Calculated properties

formula; symmetry; system; functional; remark; result
N_O defect near the interface of SiO₂ with the polar faces of GaN; -; 2.3 Å into the amorphous SiO2 from interface 1, the Ga face, (0001), of GaN against SiO2, at a site bonded to 2 Si, Fermi level at the VBM of GaN, against N2 molecules and O2 molecules; HSE; "one site in one model; not checked against measurements"; "E_f (q = +1) 4.96 eV; E_f (q = 0) 5.27 eV; E_f (q = -1) 7.22 eV"
O adatom on Rh(111) precovered with 1.3 hexafluoroacetylacetonate per nm²; -; 1.57 nm² cell, hfac: hexafluoroacetylacetonate; rev-vdW-DF2; -; "Bader charge on the adsorbate (net) -0.73 e; adsorption-induced work function shift Δφ 0.06 eV; harmonic ν_max of the adsorbate 492 cm^-1"
4H-silicon carbide; -; C-Cl pair (CSi–ClC), C on h and Si on k, m = 1 μB at charge +2, m = 0 μB at charge +1, q = +2 in a metastable configuration; HSE; such barriers missed their lab check, and real ones can be far lower; "classical hole capture barrier at charge +1 from the configuration coordinate diagram 0.46 eV; Marcus hole-capture barrier, q = +1 0.96 eV"
tungsten interstitial in amorphous Al₃O₃N; -; total cell charge 0, mean over cells of the lowest-energy site; r²SCAN; a learned potential made the glass; "Bader charge of W 0.04 e; net spin moment 2 Bohr magnetons"
Ge(100)-(2×1), with one I on each dimer atom; -; etch step Cl2(g) → Cl (on a further I) + Cl (on the site's own Ge), with none of the surface's bonds parted, and I-I formed (the first reaction of Cl2 near the Ge-Ge dimer bond of (*Ge)2(*GeI)GeI), 1.28 nm² cell; r2SCAN+rVV10; not checked against measurements; "adsorption energy before reaction (negative if bound) -0.27 eV; energy of reaction, separated reactants to product 0.23 eV"
perovskite (SrTiO₃)_8 containing 4 Sr-site Ba and 4 Ti-site Hf; -; unstressed Cc phase, one quasi-random configuration, a ≤ b ≤ c in the pseudocubic frame; r2SCAN+rVV10; "not checked against measurements; omits the quantum motion that keeps real SrTiO3 non-polar; includes local shifts around the defects"; "polar displacement parallel to a averaged over titanium sites 0.067 Å; avg. Ti polar shift ∥ b 0.095 Å; average c-axis polar displacement of titanium atoms 0.095 Å; point-charge polarization with formal ionic charges 12.3 μC/cm2"
TiSi2; Cmcm; He migration by the interstitial mechanism, at the highest saddle for diffusion along [001], He next to 2 Ti and 4 Si; r²SCAN; rough, from a coarse k-mesh; Ω_rel 9.9 Å3
adsorbate-free TiN(100); -; one impact of a neutral 5 eV Cl atom, incident along the normal, aimed at a point 0.1 Å from the highest Ti atom, on a line that passes 0.10 Å from Ti 0.2 Å below the top and 0.10 Å from N 2.2 Å below the top, slab at 0 K; r2SCAN molecular dynamics; one trajectory, not a mean; "largest depth attained by Cl along the inward normal from the uppermost host atom (negative above it) -1.52 Å; smallest projectile–N internuclear distance during the collision 2.66 Å; smallest projectile–Ti internuclear distance during the collision 1.65 Å"
bare (101) surface of anatase TiO₂; -; ordered monolayer of the carboxylic acid C12H24O3 (R-COOH → RCOO* + H*, R = 11-hydroxyundecyl, H* on a surface anion), surface density 2.58 molecules per nm², 1 in each cell; rev-vdW-DF2; -; "N_gauche in the tails 0 per cell; mean count of surface attachment bonds 2 per molecule; average O–Ti bond length (molecule–surface) 2.07 Å"
amorphous InGaZnO₄ generated with a cooling rate of 3 K/ps; -; "O atom (neighbours Ga at 1.84 Å (which has 3 O), Ga at 1.85 Å (5 O), In at 2.24 Å (6 O); 3.25 Å from the defect) at an O vacancy holding one H (charge -1; as H on metal; the missing O was bonded to 2 Ga and 2 Zn; nearest metals Ga at 1.6 Å, Zn at 1.7 Å, Zn at 2.0 Å, Ga at 2.5 Å and Zn at 3.4 Å)"; HSE06 on r2SCAN geometries; "such values missed their lab check; a learned potential made the glass; it may ionize in a larger cell; metals trap two of the electrons, and in HSE06 such forms are almost never as stable as charge +1"; "nuclear quadrupole coupling constant C_Q of ¹⁷O 4.57 MHz; electric field gradient asymmetry parameter 0.61"
polar orthorhombic (Pca21) HfO2 with Y on 6.25% of the cation sites and P on 6.25% of the cation sites; -; stress-free, one quasi-random Hf28Y2P2O64 cell; LDA; not checked against measurements; calculated bandgap (counting any defect levels) 4.09 eV
amorphous InGaO_x (In/Ga = 2/1); -; "O atom (neighbours In at 2.15 Å (which has 5 O), In at 2.21 Å (5 O), In at 2.22 Å (5 O), In at 2.38 Å (6 O); 2.33 Å from the defect) at an O vacancy (charge 0; the missing O was bonded to 2 In and 1 Ga; nearest metals Ga at 1.6 Å, In at 2.0 Å, In at 2.6 Å, In at 3.1 Å and In at 3.4 Å)"; r²SCAN; "not checked against measurements; a learned potential made the glass; with the core hole its sign may differ"; "O 1s binding energy shift in the initial-state approximation, relative to the O mean in the pristine film 0.73 eV; initial-state chemical shift of the O 1s XPS binding energy from the same atom's defect-free value 0.52 eV"
MFM capacitor at V = 0 (film: Pca21 Hf₀.₅Zr₀.₅O₂ (001), both electrodes: Zr (0001)); -; abrupt monodomain MFM stack, ordered alloy of 8 cation layers, hcp Zr strained to the ferroelectric's lattice, P with respect to cubic fluorite; TASK on r2SCAN+rVV10 geometries; "the same calculation in r2SCAN+rVV10 missed its lab check; the electrode is strained by up to 6.6%; an electrode reconstructed; includes any change in the interface's bonding"; change in the interfacial barrier E_C − E_F on ferroelectric switching (P away from minus toward the electrode) -0.57 eV
surface obtained by adding 3.6 S atoms per nm² to bare Mo(110); -; recoil ejection of Mo from the surface, Mo launched straight out along the surface normal, 10×Mo-Mo + 1×Mo-S bonds, 1.68 Å under the highest atom, A = 0.84 nm², T = 0 K; RPBE on r2SCAN geometries; the same calculation in r2SCAN missed its lab check on differences between elements' cohesive energies; E_removal (neutral Mo to infinite separation, unrelaxed) 7.13 eV
isolated P adatom on Pd(111); -; -; RPBE; "not checked against measurements; the slab's magnetism may be an artefact"; energy of adsorption from the free atom (negative for stable adsorption) -4.910 eV
baddeleyite-type hafnium oxide; -; Y-vacancy pair (YHf–VO), 3-coordinate O site, mean O–Hf bond length 2.08 Å, spin-only moments 0 μB (charge -1) and 1 μB (charge -2); HSE; the pair isn't bound at some charges; "ε(2-/-) − E_v 5.60 eV; E_c − ε(2-/-) 0.12 eV"
initially clean Nb(110) after adsorption of 1.1 I atoms per nm²; -; 0.92 nm² surface cell; r2SCAN+rVV10; from a provisional projection; "mean ICOHP of the intact Nb–Nb back bonds before modification, for surface Nb bonded to 1 I of the added atoms -2.13 eV; mean ICOHP per intact Nb–Nb back bond in the modified surface, surface Nb carrying 1 added I -2.01 eV"
F-43m GaP containing 3.9×10²⁰ cm⁻³ of Mg_Ga defects (1.56% of Ga sites); -; neutral dopants arranged periodically, fixed undoped r2SCAN cell, without spin-orbit interaction; r²SCAN; not checked against measurements; calculated intrinsic band gap of the host material 1.851 eV
O interstitial near the amorphous Hf₀.₅Zr₀.₅O₂/amorphous SiO₂ interface; -; 4.0 Å into the amorphous Hf0.5Zr0.5O2 from interface 1, bonded to 3 Hf + 1 O at charge +2, bonded to 1 Hf + 1 Si at charge -2, Fermi level at the VBM of amorphous Hf0.5Zr0.5O2, against O2 molecules; r²SCAN; "one site in one model; includes a wider rearrangement of the stack; not converged with the cell's size; its depth differs with its charge; not checked against measurements"; "E_f (q = -1) 1.95 eV; E_f (q = -2) 2.28 eV"
fcc silver; -; migration of the Zn_Ag–v_Ag pair, path: the lowest for long-range travel; GGA-PBEsol; "a rival form or path lies close; this method missed its lab check"; "lowest eigenvalue of the saddle-point elastic dipole tensor relative to the orientation-averaged ground state (positive for lattice expansion) -0.5 eV; middle eigenvalue of ΔP = P_saddle − ⟨P_ground state⟩, with ⟨ ⟩ the average over orientations (positive for lattice expansion) 0.4 eV; largest principal value of the saddle-point elastic dipole tensor relative to the orientationally averaged ground-state dipole tensor (positive for lattice expansion) 4.9 eV"
gas-phase dissociative electron attachment e⁻ + Si(OMe)3(dmae) → Si(OMe)2(dmae) + OCH3⁻; -; dmae: 2-dimethylaminoethoxo; ωB97M-V//ωB97X-D3(BJ); not checked against measurements; thermodynamic threshold (T = 0 K) 3.72 eV
Co substituting for Si at the Σ5 (310)[001] symmetric tilt grain boundary in fluorite NiSi₂; -; solute on the roomiest Si site, 0.92 nm² of boundary per solute atom; r²SCAN; not checked against measurements; E_seg relative to a substitutional site in bulk NiSi₂ (negative if bound) -0.03 eV
Mg-for-Cu substitution at the (211) twin boundary in θ-CuAl₂; -; solute coverage 1.36 atoms/nm²; PBEsol + Landauer transport; "the same calculation in r2SCAN missed its lab check on pure metals' clean boundaries; may include another fault beside the boundary; a lower, rearranged form isn't counted; may not be converged"; "solute contribution to the specific grain boundary resistance 0.023 fΩ m²; RA product 0.890 fΩ m²; R̄ 46.7 %; ballistic Landauer conductance per unit area 0.5252 ×10¹⁵ S/m²"
Ru dopant at the fcc-Cu Σ19[11̄0](331) STGB; -; replacing Cu at the most compressed boundary site, coverage of one solute atom per 1.11 nm²; r²SCAN; this method missed its lab check; impurity segregation energy with respect to the substitutional position in bulk Cu (negative = attractive) 0.12 eV